Simulation summary

Crystal & Symmetry & Case & Theory & Remark & Result \\
\hline
AlGaN2 & P4/mmm & 3/3 superlattice & r2SCAN & - & mean atomic volume 8.8 Å3/atom \\
HfZr2CN2 & Immm & - & r2SCAN+SOC & - & mean atomic volume 12.2 Å3/atom \\
KRbH2I4 & I422 & - & r2SCAN+D3(BJ)-ATM & - & hole effective mass m_h* harmonically averaged over directions 0.822 m_0; maximum zone-centre vibrational frequency of the computational cell 773.4 cm⁻¹; enthalpy of mixing ΔH_mix from the I4/mcm end members RbHI2 and KHI2 2.481 meV per atom \\
Pb2ZnS3 & Immm & - & MACE-MPA-0 (machine-learned potential) & - & heat of formation -0.45 eV/atom \\
ZnGe2O5 & C2/c & - & optB88-vdW & doubtful & hole effective mass m_h* harmonically averaged over directions 2.371 m_0 \\
Mg2TiO4 & P-3m1 & +1.5% [1-100]/[0001] shear strain & rigid-ion Morse (force field) & - & strain energy 0.383 meV per atom; shearing stress (τ) 0.698 GPa \\
KLiCdS2 & P3m1 & - & TM & - & heat of formation -1.09 eV/atom \\
gamma-FeSi2 & - & (111) plane strained biaxially by +1% & r2SCAN & without LO-TO splitting & highest Γ-point phonon frequency 320 cm⁻¹ \\
InGaAlN3 & P3m1 & under 10 GPa & r2SCAN & - & volume change -5.011 % \\
Sb3As & R-3m & - & r2SCAN+rVV10 & - & calculated VBM–CBM gap 0.00 eV \\
BaTiV2O8 & C2/m & - & PBEsol & - & frequency of the lowest Γ-point optical mode (negative values denote imaginary frequencies) 26.06 cm⁻¹; orientationally averaged electronic relative permittivity ε_r,∞ 4.527; polarization-averaged long-wavelength refractive index 2.128 \\
Mg2NiO3 & Immm & uniaxial [100] strain of -0.5% & r2SCAN+rVV10 & - & net magnetization 0.00 μB per atom \\